We ran DFT (PBE) on ordered In$_{1.5}$Al$_{0.5}$O$_{3}$ (R3) ((0001) biaxial strain, ε = +1.6%) and found that its mean electron mass is 0.18 electron masses. When ScInGaN3 (C2/m) is calculated with DFT (PBE), the mean electron mass is 0.20 electron masses. We ran DFT (PBE) on BiCaMg$_{2}$P (P3m1) (remark: doubtful) and found that its mean electron mass is 0.37 electron masses. When ordered AlP$_{0.75}$As$_{0.25}$ (I$\bar{4}$2m) is calculated with rSCAN, the mean electron mass is 0.31 electron masses. When PtS$_{4}$Zr (C2/m) (+0.8% [001] uniaxial strain) is calculated with optB88-vdW, the mean electron mass is 0.38 electron masses. When NaNbSSe (P$\bar{6}$m2) (-2.25% [0001] uniaxial strain) is calculated with DFT-LDA, the mean electron mass is 0.54 electron masses. When CaP$_{2}$Zn$_{2}$ (P$\bar{3}$m1) ((11$\bar{2}$0) biaxial strain, ε = -1.5%) is calculated with PBE+D3, the mean electron mass is 0.33 electron masses. We ran DFT (PBEsol) on stephanite (Ag$_{5}$S$_{4}$Sb) ((010) biaxial strain, ε = +1%) and found that its mean electron mass is 0.17 electron masses.